- amorphous In-Zn oxide (In:Zn = 5:1), In atom (neighbours O at 2.16, 2.16, 2.17, 2.20 and 2.22 Å; H at 1.85 Å; nearest metal Zn at 3.08 Å; 1.85 Å from the defect) at interstitial H (charge -1; as H on metal; nearest metals In at 1.9 Å, In at 1.9 Å, In at 3.1 Å, In at 3.3 Å and Zn at 3.4 Å): HSE06 ΔSCF on r²SCAN geometries (remark: not checked against measurements; a learned potential made the glass; usually not the lowest form at this charge; without the cell's charged background, about 0.2 eV higher per unit of positive charge) In 3d XPS binding energy shift vs. the mean over In atoms in the defect-free film -0.35 eV
- amorphous form of In2O3, In atom (neighbours O at 2.13, 2.13, 2.18, 2.19, 2.20 and 2.29 Å; nearest metal In at 3.08 Å), non-defective cell, melt-quench realization 7: HSE06 ΔSCF on r²SCAN geometries (remark: not checked against measurements; a learned potential made the glass) In 3d XPS binding energy shift vs. the mean over In atoms in the defect-free film 0.04 eV
- amorphous In-Zn oxide (In:Zn = 2:1), In atom (with a share of the trapped electrons; neighbours O at 2.09, 2.12 and 2.16 Å; nearest metal Zn at 3.31 Å; 3.99 Å from the defect) at interstitial H (charge -1; as a hydroxyl; nearest metals Zn at 2.1 Å, Zn at 2.4 Å, In at 2.7 Å, In at 2.8 Å and In at 2.9 Å): LAK ΔSCF on r²SCAN geometries (remark: not checked against measurements; a learned potential made the glass; it may ionize in a larger cell; metals trap two of the electrons, and in HSE06 such forms are almost never as stable as charge +1; without the cell's charged background, about 0.2 eV higher per unit of positive charge) In 3d XPS binding energy shift vs. the mean over In atoms in the defect-free film -1.15 eV
- amorphous mixed oxide of indium, gallium and zinc in the atomic proportions 5:1:6, In atom (with a share of the trapped electrons; neighbours O at 2.09, 2.10 and 2.17 Å; nearest metal Zn at 2.82 Å; 4.02 Å from the defect) at interstitial H (charge -1; as a hydroxyl; nearest metals Zn at 2.2 Å, Zn at 2.4 Å, In at 2.5 Å, Zn at 2.7 Å and In at 2.7 Å): LAK ΔSCF on r²SCAN geometries (remark: not checked against measurements; a learned potential made the glass; it may ionize in a larger cell; metals trap two of the electrons, and in HSE06 such forms are almost never as stable as charge +1; without the cell's charged background, about 0.2 eV higher per unit of positive charge) In 3d XPS binding energy shift vs. the mean over In atoms in the defect-free film -0.66 eV
- monoclinic hafnium oxide (#14), (Cu_i + In_Hf) complex, charge 0, atom: In with 7 O at 2.13 to 2.47 Å and 1 Cu at 2.46 Å, part of the defect: PBEsol ΔSCF on r²SCAN geometries (remark: such values missed their lab check, which had only other elements) In 3d core-level shift with respect to In_Hf in the -1 charge state 0.30 eV
- amorphous Al2O3 film on amorphous InGaZnO4, In atom (bonded to 5 O at 2.11 to 2.38 Å; 4.4 Å from the defect's centre; 0.7 Å into the amorphous Al2O3 from the interface) at an O vacancy with added H (charge +3; 3.4 Å into the amorphous Al2O3 from the interface) in a stack: r²SCAN ΔSCF on HSE06 geometries (remark: atoms' shifts narrowly missed their lab check; one small model of the interface; includes a wider rearrangement of the stack; atoms move off their sites; the passivant doesn't stay bonded at the defect; the band offset between the layers probably has the wrong sign) indium 3d binding energy minus its average over the interior of the amorphous InGaZnO4 lacking the defect 0.89 eV
- amorphous mixed oxide of indium, gallium and zinc in the atomic proportions 4:1:1, metal atom (of those within 4 Å) whose 1s level changes most at interstitial H (charge +1): r²SCAN ΔSCF (remark: not checked against measurements; a learned potential made the glass; without the cell's charged background, about 0.2 eV higher per unit of positive charge; some sites aren't minima in HSE06; some sites include a lasting rearrangement of the glass) mean In 3d core-level binding-energy shift over the 10 sites bonded to 5 O (relative to the In mean in the defect-free film) 0.28 eV, mean In 3d core-level binding-energy shift over the 12 sites bonded to 6 O (relative to the In mean in the defect-free film) 0.17 eV
- amorphous In-Ga-Zn oxide (In:Ga:Zn = 5:1:3), nearest metal to an H on metal at an O vacancy holding one H (charge -1; with two electrons trapped on metals): HSE06 ΔSCF on r²SCAN geometries (remark: not checked against measurements; a learned potential made the glass; without the cell's charged background, about 0.2 eV higher per unit of positive charge; most sites may ionize in a larger cell; most sites are probably less stable than at charge +1) site-averaged In 3d CLS (5 In sites, site BE minus mean In BE in the defect-free film) -0.18 eV, In 3d BE shift vs. the defect-free film's In mean (lowest of 5 In sites) -0.48 eV, Eb(In 3d, highest of 5 In sites) − Eb(In 3d, defect-free film mean) 0.07 eV, site-averaged Zn 2p CLS (10 Zn sites, site BE minus mean Zn BE in the defect-free film) -0.15 eV, Zn 2p BE shift vs. the defect-free film's Zn mean (lowest of 10 Zn sites) -0.65 eV, Eb(Zn 2p, highest of 10 Zn sites) − Eb(Zn 2p, defect-free film mean) 0.72 eV
- indium zinc oxide (amorphous, 1 In per 2 Zn), In atom (with a share of the trapped electrons; neighbours O at 2.13, 2.14 and 2.16 Å; nearest metal Zn at 2.72 Å; 1.57 Å from the defect) at an O vacancy with one H 2.5 Å away (charge -1; as H on metal; the missing O was bonded to 1 In and 3 Zn; the metals nearest to the vacant site are In at 1.6 Å, Zn at 1.8 Å, Zn at 1.8 Å, Zn at 2.1 Å and In at 3.4 Å): HSE06 ΔSCF on r²SCAN geometries (remark: not checked against measurements; a learned potential made the glass; it may ionize in a larger cell; metals trap two of the electrons, and in HSE06 such forms are almost never as stable as charge +1; without the cell's charged background, about 0.2 eV higher per unit of positive charge) In 3d XPS binding energy shift vs. the mean over In atoms in the defect-free film -0.24 eV
- amorphous In-Ga oxide (In:Ga = 2:1), In atom (with a share of the trapped electrons; neighbours O at 2.07, 2.19, 2.25 and 2.28 Å; nearest metal Ga at 2.68 Å; 1.69 Å from the defect) at an O vacancy (charge 0; the missing O was bonded to 2 In and 2 Ga; nearest metals In at 1.7 Å, Ga at 1.7 Å, In at 2.1 Å, Ga at 2.9 Å and Ga at 3.6 Å): r²SCAN ΔSCF (remark: not checked against measurements; a learned potential made the glass; includes a lasting rearrangement of the glass) In 3d XPS binding energy shift vs. the mean over In atoms in the defect-free film -0.13 eV
- indium gallium oxide (amorphous, 1 In per 1 Ga), In atom (neighbours O at 2.12, 2.15, 2.20 and 2.23 Å; H at 1.85 Å; nearest metal In at 3.30 Å; 1.85 Å from the defect) at an O vacancy holding one H (charge +1; as H on metal; the missing O was bonded to 2 In and 2 Ga; nearest metals Ga at 2.1 Å, In at 2.2 Å, Ga at 2.4 Å, In at 2.9 Å and In at 3.4 Å): r²SCAN ΔSCF (remark: not checked against measurements; a learned potential made the glass; the structure isn't a minimum in HSE06; without the cell's charged background, about 0.2 eV higher per unit of positive charge) In 3d XPS binding energy shift vs. the mean over In atoms in the defect-free film 0.52 eV
- amorphous In-Ga-Zn oxide (In:Ga:Zn = 3:1:1), In atom (with a share of the trapped electrons; neighbours O at 2.11, 2.27 and 2.28 Å; nearest metal In at 2.94 Å; 2.64 Å from the defect) at an O vacancy holding one H (charge -1; as H on metal; the missing O was bonded to 2 In and 2 Zn; nearest metals Zn at 1.7 Å, In at 2.2 Å, Zn at 2.3 Å, In at 2.6 Å and Zn at 3.7 Å): r²SCAN ΔSCF (remark: not checked against measurements; a learned potential made the glass; it may ionize in a larger cell; metals trap two of the electrons, and in HSE06 such forms are almost never as stable as charge +1; without the cell's charged background, about 0.2 eV higher per unit of positive charge) In 3d XPS binding energy shift vs. the mean over In atoms in the defect-free film -0.49 eV
- amorphous mixed oxide of indium, gallium and zinc in the atomic proportions 2:1:1, In atom (with a share of the trapped electrons; neighbours O at 2.16, 2.24, 2.26 and 2.27 Å; nearest metal In at 2.87 Å; 1.71 Å from the defect) at an O vacancy with one H 2.6 Å away (charge -1; as H on metal; the missing O was bonded to 3 In; the metals nearest to the vacant site are In at 1.7 Å, In at 1.8 Å, In at 2.3 Å, In at 3.1 Å and Ga at 3.4 Å): HSE06 ΔSCF on r²SCAN geometries (remark: not checked against measurements; a learned potential made the glass; it may ionize in a larger cell; metals trap two of the electrons, and in HSE06 such forms are almost never as stable as charge +1; without the cell's charged background, about 0.2 eV higher per unit of positive charge) In 3d XPS binding energy shift vs. the mean over In atoms in the defect-free film -0.54 eV
- indium zinc oxide (amorphous, 1 In per 5 Zn), In atom (with a share of the trapped electrons; neighbours O at 2.11, 2.21, 2.21 and 2.57 Å; nearest metal Zn at 2.55 Å; 3.24 Å from the defect) at interstitial H (charge -1; as a hydroxyl; nearest metals Zn at 2.4 Å, Zn at 2.4 Å, Zn at 2.7 Å, Zn at 2.7 Å and Zn at 3.0 Å): r²SCAN ΔSCF (remark: not checked against measurements; a learned potential made the glass; it may ionize in a larger cell; metals trap two of the electrons, and in HSE06 such forms are almost never as stable as charge +1; includes a lasting rearrangement of the glass; without the cell's charged background, about 0.2 eV higher per unit of positive charge) In 3d XPS binding energy shift vs. the mean over In atoms in the defect-free film -0.32 eV
- amorphous mixed oxide of indium, gallium and zinc in the atomic proportions 3:2:1, In atom (with a share of the trapped electrons; neighbours O at 2.11, 2.11, 2.21, 2.45 and 2.50 Å; nearest metal Ga at 3.05 Å; 3.49 Å from the defect) at interstitial H (charge -1; as a hydroxyl; nearest metals Ga at 2.5 Å, In at 2.7 Å, In at 2.9 Å, In at 2.9 Å and In at 3.0 Å): HSE06 ΔSCF on r²SCAN geometries (remark: not checked against measurements; a learned potential made the glass; it may ionize in a larger cell; metals trap two of the electrons, and in HSE06 such forms are almost never as stable as charge +1; includes a lasting rearrangement of the glass; without the cell's charged background, about 0.2 eV higher per unit of positive charge) In 3d XPS binding energy shift vs. the mean over In atoms in the defect-free film -0.60 eV
- amorphous SiO2 film on amorphous InGaZnO4, In atom (bonded to 3 O at 2.00 to 2.27 Å and 1 N at 2.09 Å; bonded to the added N; 0.1 Å into the amorphous SiO2 from the interface) at an O vacancy with added N (charge -1; 1.3 Å into the amorphous InGaZnO4 from the interface) in a stack: HSE06 ΔSCF (remark: atoms' shifts narrowly missed their lab check; one small model of the interface; includes this model's interface dipole) indium 3d binding energy minus its average over the interior of the amorphous InGaZnO4 lacking the defect -0.49 eV